Computed values

HfMoZrNbO8 [P2] by PBEsol → DOS within ~0.4 eV of EF 0.229 states/eV per atom, spin polarization near the Fermi level 56.32 %
hexagonal Mo₃ReS₈ [No. 187] by GFN1-xTB (tight binding) (remark: doubtful: it relaxed to a cell whose proportions differ from the given one's by over 8%) → DOS within ~0.4 eV of EF 0.203 states/eV per atom, GH 18.79 GPa, modulus of elasticity (Hill average) 50.46 GPa, elastic tensor component C11 134.7 GPa, elastic tensor component C12 61.20 GPa, elastic tensor component C13 11.90 GPa
rhombohedral Li₂Ni₃SbO₈ [No. 166] by r2SCAN → DOS within ~0.4 eV of EF 0.338 states/eV per atom, spin polarization near the Fermi level 99.99 %, highest spin moment of any atom 0.909 Bohr magnetons
orthorhombic CuSe, biaxial ε∥ = +0.8%, (001) plane by vdW-DF-C09 → DOS within ~0.4 eV of EF 0.411 states/eV per atom, total energy per atom referenced to zero strain 1.687 meV/atom, ⟨σ∥⟩ (tension positive) 1.434 GPa
monoclinic Sn₄S₃Se₃Te₂ [No. 6] by PBE → DOS within ~0.4 eV of EF 0.205 states/eV per atom
monoclinic TaSnPt₂Se₈ [No. 10] by vdW-DF-C09 → DOS within ~0.4 eV of EF 0.450 states/eV per atom
monoclinic In₃Ga₃Sb₂As₄ [No. 6] by PBEsol (remark: doubtful) → DOS within ~0.4 eV of EF 0.051 states/eV per atom
GeSi6C7 [R3m] by rev-vdW-DF2 → DOS within ~0.4 eV of EF 0.205 states/eV per atom
trigonal CoAu₃Cu₂Sn₆ [No. 164] by PBE → DOS within ~0.4 eV of EF 0.442 states/eV per atom
hexagonal ZrCo₆Ge₆ [No. 191] by PBE → DOS within ~0.4 eV of EF 0.713 states/eV per atom
orthorhombic V₂TaNbO₈ [No. 71], +1.6% [001] uniaxial strain by PBEsol → DOS within ~0.4 eV of EF 0.522 states/eV per atom, spin polarization near the Fermi level 85.24 %, highest spin moment of any atom 1.515 Bohr magnetons
LiFe6Ge3Si [R3m] by revTPSS → DOS within ~0.4 eV of EF 0.682 states/eV per atom, spin polarization near the Fermi level -30.81 %, highest spin moment of any atom 1.980 Bohr magnetons
monoclinic NbWO₄ [No. 14], applied [010]–[001] shear of +1.5% by PBE → DOS within ~0.4 eV of EF 0.940 states/eV per atom, total energy per atom referenced to zero strain 0.355 meV/atom, σ_shear 0.744 GPa
trigonal TiTaNbC₃ [No. 164], P3̄m1-ordered, unlike-pair fraction 33% by PBE → DOS within ~0.4 eV of EF 0.335 states/eV per atom, total energy with respect to the P3m1-ordered phase 0.565 meV/atom
orthorhombic WMoP₂I₂ [No. 26], biaxial ε∥ = -4.5%, (010) plane by optB88-vdW → DOS within ~0.4 eV of EF 0.578 states/eV per atom
orthorhombic HgSnMgO₃ [No. 25], 12 GPa by r2SCAN (remark: doubtful) → DOS within ~0.4 eV of EF 0.084 states/eV per atom
NbWTi2O8 [Pm] by LDA → DOS within ~0.4 eV of EF 0.414 states/eV per atom
Sr2FeO3Cl [P4/nmm] by PBEsol (remark: doubtful) → DOS within ~0.4 eV of EF 0.281 states/eV per atom, spin polarization near the Fermi level -57.49 %
Pb3ZrNb2O9 [Cm] by r2SCAN → DOS within ~0.4 eV of EF 0.298 states/eV per atom
orthorhombic TaNbO₄ [No. 47], -1.2% [010] uniaxial strain by vdW-DF-C09 → DOS within ~0.4 eV of EF 0.433 states/eV per atom
orthorhombic MnFe₂Pt₃Ni₆ [No. 25], biaxial ε∥ = +2.4%, (100) plane by AM05 → DOS within ~0.4 eV of EF 0.864 states/eV per atom, spin polarization near the Fermi level -35.45 %, highest spin moment of any atom 3.431 Bohr magnetons
Ag7MnAs4 [P-42m], at 1 GPa by r2SCAN → DOS within ~0.4 eV of EF 0.333 states/eV per atom, spin polarization near the Fermi level 11.07 %, highest spin moment of any atom 3.621 Bohr magnetons
trigonal TiMo₂NbS₈ [No. 156], biaxial ε∥ = +1%, (0001) plane by vdW-DF-C09 → DOS within ~0.4 eV of EF 0.292 states/eV per atom
monoclinic HfWO₄ [No. 12] by PBE → DOS within ~0.4 eV of EF 0.314 states/eV per atom
trigonal TiPt₃S₆Se₂ [No. 156] by vdW-DF → DOS within ~0.4 eV of EF 0.216 states/eV per atom
cubic YB₁₂ [No. 225] by rSCAN (remark: doubtful) → DOS within ~0.4 eV of EF 0.072 states/eV per atom
trigonal GeCd₃Zn₂O₆ [No. 156] by PBE → DOS within ~0.4 eV of EF 0.066 states/eV per atom
orthorhombic Co₂NiSi₆ [No. 63] by r2SCAN → DOS within ~0.4 eV of EF 0.249 states/eV per atom
Al3V3P8 [R3] by PBEsol → DOS within ~0.4 eV of EF 0.468 states/eV per atom, spin polarization near the Fermi level 72.10 %, highest spin moment of any atom 2.161 Bohr magnetons
monoclinic Mg₃CdNi₂Te₆ [No. 6] by PBE → DOS within ~0.4 eV of EF 0.542 states/eV per atom, spin polarization near the Fermi level -18.01 %, highest spin moment of any atom 0.702 Bohr magnetons
HfTa4NbC6 [P3m1], +1.2% uniaxial strain along [11-20] by PBEsol → DOS within ~0.4 eV of EF 0.304 states/eV per atom, total energy per atom referenced to zero strain 2.432 meV/atom, applied uniaxial stress (σ > 0 for tension) 5.841 GPa
tetragonal MgFe₃Se₄ [No. 115], AFM stacking of FM (110) layers by PW91 → DOS within ~0.4 eV of EF 0.613 states/eV per atom, highest spin moment of any atom 2.783 Bohr magnetons